Simulation summary

According to LAK ΔSCF on r2SCAN geometries, an In atom (with a share of the trapped electrons; neighbours O at 2.08, 2.10, 2.19, 2.27 and 2.38 Å; nearest metal In at 3.05 Å; 5.49 Å from the defect) at interstitial H (charge -1; as a hydroxyl; nearest metals In at 2.6 Å, Ga at 2.6 Å, In at 2.8 Å, In at 2.8 Å and In at 3.1 Å) in a-InGaO (In:Ga = 3:1) (remark: not checked against measurements; a learned potential made the glass; it may ionize in a larger cell; metals trap two of the electrons, and in HSE06 such forms are almost never as stable as charge +1; includes a lasting rearrangement of the glass; without the cell's charged background, about 0.2 eV higher per unit of positive charge) has a XPS chemical shift ΔEb of the In 3d level relative to its mean in the defect-free film of -0.90 eV.
According to PBE0-D3(BJ)//ωB97X-D3(BJ), the gas-phase ion-pair formation e⁻ + ZnMe(hfac) → ZnMe⁺ + hfac⁻ + e⁻ (hfac: hexafluoroacetylacetonato) (remark: not checked against measurements) has a thermodynamic threshold energy at 0 K of 7.69 eV.
According to r2SCAN + Boltzmann transport, Ru/IrAl(110) (thin melt-quenched Ru on a substrate of CsCl type) (layer loading 32 atoms per square nanometre, mean of 2 model structures, 101 Å² cell in plane) (remark: this method missed its lab check on pure metals; a learned potential made the layer; so thin a layer can crystallize, which makes the result depend on the cell; a wider cell would probably scatter more) has a non-specularity 1 − p of electron scattering (0 if specular) of 0.304, a one surface's contribution to (ρ − ρ0)d in a thick film, averaged over all current directions of 13.20 μΩ cm nm, a one surface's contribution to (ρ − ρ0)d in a thick film with current along [001] of 4.16 μΩ cm nm and a one surface's contribution to (ρ − ρ0)d in a thick film with current along [11̄0] of 21.98 μΩ cm nm.
At the GGA-PBEsol level, anatase TiO2 with 1 Y for Ti and 1 Cl for O in 8 formula units (lowest arrangement found, stress-free) (remark: the same calculation in r2SCAN+rVV10 missed its lab check; these methods wrongly put other TiO2 phases below rutile) shows an E_rel (rutile reference) of 65.9 meV per formula unit.
At the optB88-vdW//r2SCAN+rVV10 level, tetrakis(dimethylamido)hafnium adsorbed on methylated amorphous SiO₂ with 2.8 × 10¹⁴ Si-CH₃/cm² and 1.4 × 10¹⁴ OH/cm² (SiOCH model) (1.45 nm² surface unit cell) (remark: not checked against measurements; one patch of a glass that a learned potential made; the slab may have a lower form) shows an adsorption energy of the intact molecule, negative when bound of -1.37 eV.
According to LAK + Boltzmann transport, L12 Al3Li(111) with one adsorbed N atom per cell (111 Å² surface cell) (remark: the same calculation in r2SCAN missed its lab check on pure metals) has a non-specularity 1 − p of electron scattering (0 if specular) of 0.737, a (ρ − ρ_bulk)·d per surface of a thick film of 10.86 μΩ cm nm, a diffuse scattering cross section per defect of 5.8 Å² and a ρt (defective) − ρt (clean), scaled to an areal defect density of 1 nm⁻² of 0.86 μΩ cm nm.
According to HSE06 (relaxed in HSE06), an O vacancy decorated with two H atoms in amorphous InGaZnO₄ quenched at 270 K/ps (remark: a learned potential made the glass; not checked against measurements; a larger cell would probably lower r2SCAN's barrier at some sites) has a between-site standard deviation of the lowest one-step barrier height ΔE‡ for converting a pair of M–H species to H₂ (net charge 0) of 0.22 eV.
At the r2SCAN-D4//PBE0-D3(BJ) level, the gas-phase reaction CuCl → Cu + Cl shows a BDE_298 of 372.9 kJ/mol.
According to CCSD(T)//ωB97X-D3(BJ), the gas-phase DEA pathway from TiCl₂(NH₂) to the fragment anion NH₂⁻ and its neutral counterpart TiCl₂ (remark: not checked against measurements) has a thermodynamic threshold energy at 0 K of 3.28 eV.
According to r²SCAN, a nearest-neighbor C_S–N_S pair in 2H-WS₂ (2H polytype, at the measured lattice, charge -1, atom: C with 1 N at 1.68 Å and 3 W at 2.03 Å, part of the defect) has a ground-state Bader charge of C of -0.78 e.
According to RPBE + defect scattering theory, Rh on Al's site in Al (Fm-3m) has a specific residual resistivity (dilute limit) of 3.77 μΩ cm per at.%.
At the ωB97X-D3(BJ) level, gaseous CoCl2(SMe2)⁺ (quintet, cation of: dichloro(dimethyl sulfide)cobalt) (remark: a ground state's spin is unsure) shows a Co–Cl interatomic distance (central atom to ligand) of 2.048 Å, a Co–S separation of 2.338 Å, an angle subtended at Co by two Cl atoms of 137 degrees and an angle between the Co–Cl and Co–S bonds of 110 degrees.